DFT results

- a single Cu adatom on Cu(111) with Bi in a quarter of its top layer: transition-state theory on RPBE with r²SCAN+rVV10's prefactor (remark: not checked against measurements; the added element's arrangement is assumed; the prefactor is assumed, and may be tenfold off) exchange rate per path with a surface atom at 25 °C 130 s⁻¹, exchange rate per path with a surface atom at 100 °C 15000 s⁻¹, exchange rate per path with a surface atom at 250 °C 3.3e+06 s⁻¹, exchange rate per path with a surface atom at 400 °C 6.5e+07 s⁻¹